## RuO2(110) surface [Pa-3], 3.4 Å slab
DFT (PBE) results
E_vac − E_F: 5.16 eV
experimental value: RuO2 (tetragonal, P42/mnm): work function = 5.2 eV

## MnBi(11-20) surface [P63/mmc], 6.2 Å slab
CHGNet 0.3.0 (machine-learned potential) results
γ_surf: 0.50 J m⁻²